Simulation summary

formula; space group; system; functional; remark; result
vitreous AlN; -; reaction Al-N + HF → Al-F + H-N of one molecule with one Al-N bond, at one 1.86 Å bond picked for a low product, with the attacked Al bonded to 4 N, and the leaving N to 4 Al at angles of 94°, 101° and 139° to the bond; r2SCAN on r2SCAN+rVV10 geometries; "the same calculation in r2SCAN+rVV10 missed its lab check on reaction energies; a learned potential made the glass; other bonds change too; the search is unsure in glasses with a metal; the molecule falls apart with no barrier; the attacked bond doesn't fully break"; ΔE_rxn (vs. free molecule + empty glass, negative = favourable) -2.58 eV
an isolated pair of neutral Nb and Te atoms; -; lowest electronic state found, spin-unrestricted; scalar-relativistic Hartree-Fock; unlike r2SCAN's; "twice the total spin projection (2S_z) at 0.45 Å 3; twice the total spin projection (2S_z) at 1.3 Å 5; twice the total spin projection (2S_z) at 1.4 Å 5; twice the total spin projection (2S_z) at 1.5 Å 5; twice the total spin projection (2S_z) at 1.6 Å 5"
BN; F-43m; Ga(B) defect, neutral charge state, defect density 1×10²⁰ cm⁻³; r2SCAN + T-matrix and Boltzmann transport; this method missed its lab check; "lattice thermal conductivity reduction at room temperature 57 %; additional thermal resistivity at room temperature 1.6 m K/kW"
amorphous Al2O3 with 7.2 F per nm²; -; "surface Al atom (bonded to F and 4 O, and to F of the adsorbate; 1.7 Å below the adsorbate-free surface's top heavy atom) beside intact adsorbed HF, coverage 0.90 per nm²"; r2SCAN+rVV10; "one small patch, and a learned potential made the glass; the surface is metastable, as it has a lower form; at best metastable, as a reacted form is lower; a bond of the surface opens"; "interatomic distance between bonded Al and F atoms 1.81 Å; d_min(Al–O) 1.83 Å; longest Al–O bond 2.17 Å; interatomic distance of the Al-F bond (substrate to adsorbate) 1.91 Å"
InGaZnO4; P2/m; S on O's site, with its cations ordered, on the O site with 1 Ga + 3 In neighbours at a mean 2.15 Å, net spin 1 μB at charge +5 and 0 μB at charge +4, in a metastable form at charge +4; HSE06; "it has rearranged away from the named sites; one charge is never the lowest (negative U); an unsure charge correction; from an extrapolated curve; such barriers missed their lab check, and real ones can be far lower"; classical barrier to electron trapping by the defect in charge state +5, from configuration-coordinate curves 0.16 eV
gas-phase reaction PbH4 → PbH2 + H2; -; -; transition-state theory on ωB97M-V//PBE0-D3(BJ); not checked against measurements; "log10 of the HPL rate constant k∞ in s⁻¹ at 200 °C -5.2; log10 of the HPL rate constant k∞ in s⁻¹ at 300 °C -1.7; log10 of the HPL rate constant k∞ in s⁻¹ at 400 °C 0.7"
Pca2₁ ZrO2 with Ge on 12.5% of cation sites, the dopants filling neighbouring cation planes one after another along a; -; supercell of Zr28Ge4O64, σij = 0 for all components; HSE06; not checked against measurements; ⟨ε∞⟩ 4.61
bare (10-10) surface of wurtzite ZnO; -; reaction Zn(tfac)* + Htfac(g) → Zn(tfac)2* + H* (on O) (tfac = trifluoroacetylacetonate) at a top Zn atom (originally bonded to 3 O), 1.34 nm² surface cell; ωB97M-V//r2SCAN+rVV10; "not checked against measurements; a state may be metastable; crowded by its periodic images"; ligand-uptake reaction energy -1.83 eV
[Ga(C3H4N2)2(H2O)4]³⁺(aq); -; "octahedral, singlet, ligand bound by 2 ring N, protonated at ring N ×2; ligand, in any protonation state: pyrazole"; ωB97M-V/SMD//B3LYP-D4 with no outer waters; -; "Wiberg bond index (WBI) for Ga–N(ligand ring) 0.49; smallest Ga–O(water) Wiberg bond index (WBI) 0.37; greatest Ga–Ow Wiberg index among the water ligands 0.39"
hydroxylated monoclinic HfO2(-111), with 2.3 terminal OH and 2.3 bridging OH per nm²; -; "reaction Ru(chd)(CO)3 → Ru(chd)(CO)2* + CO (neutral ligand's displacement; chd = 1,3-cyclohexadiene), 1.31 nm² cell"; r2SCAN+rVV10; -; "d(Ru–O) at the TS (bond formed) 2.67 Å; TS bond length of the Ru–C bond that is cleaved 2.49 Å; lower bound on the imaginary frequency of the transition state 124 cm-1"
Al; Fm-3m; Pt migration by the vacancy mechanism, path: the lowest for long-range travel, on Al's site, paired with a vacancy of Al; r²SCAN; the same calculation in PBEsol missed its lab check; "ΔVm (> 0 if the migration barrier rises under compression) 8.0 Å^3; strain derivative of the migration barrier for biaxial strain in the (111) plane (tensile positive), minimum over orientations -78 meV/%; dE_m/dε for in-plane biaxial strain, (111) plane (ε > 0 in tension, max. over orientations) -31 meV/%; smallest signed change in migration barrier per unit tensile strain over all orientations, uniaxial stress along [100] -46 meV/%; largest (most positive) strain coefficient of the migration energy among orientations, under uniaxial tension along [100] -1 meV/%"
nitrided GeO2 on Ge(001); -; "Ge atom (bonded to 4 O at 1.73 to 1.76 Å; 1.4 Å into the amorphous GeO2 from the interface) in a stack"; HSE06 ΔSCF; "atoms' shifts narrowly missed their lab check; one small model of the interface; includes this model's interface dipole"; germanium 2p binding energy minus its average over the interior of the Ge layer 2.04 eV